Compound, Space group, Method, ΔHf [eV per atom]
Gd11Ni4In9, Cmmm, r²SCAN, -0.57
La8Sb4AsSe3, R-3m, r2SCAN+rVV10, -1.85
Ni2HfSi, P6_3/mmc, r²SCAN, -0.76
WZnAl2, I4/mmm, r²SCAN, -0.15
Sm2As4O9, P-1, r²SCAN, -2.22
C11H14N4O9, P2_1, r2SCAN+rVV10, -0.32
V2Te3, P2_1/m, r²SCAN, -0.55
C28H32Cl2MnN8O2, P-1, r2SCAN+rVV10, -0.17
Ce2RuAl, P63cm, r²SCAN, -0.53
C16H16O4S, P-1, r2SCAN+rVV10, -0.24
Rb4K3O2I3, Immm, r2SCAN+rVV10, -1.47
YCrAl11, C2/m, r²SCAN, -0.16
TlMnIn2O6, P1, r2SCAN+U, -1.64
FeRh6Zn, P4/mmm, r²SCAN, -0.12
K3AgCo2Br8, P-3m1, r2SCAN+U+rVV10, -1.15
RbTiSe2S, P-1, r2SCAN+rVV10, -1.34
PuMoO6, P2_1/c, r2SCAN+U, -2.29
Fe2Sb3, R-3c, r²SCAN, 0.11
LaCuSi, P4/nmm, r²SCAN, -0.60
LaHfCo10, Pmmm, r²SCAN, -0.02
dichloroquinacridone (C20H10Cl2N2O2), P-1, r2SCAN+rVV10, -0.14
Rb3GdSi2O7, P63/mmc, r²SCAN, -2.88
LaCo2Sb2, P4/nmm, r²SCAN, -0.50
CdAt, P-3m1, r2SCAN+rVV10, -0.33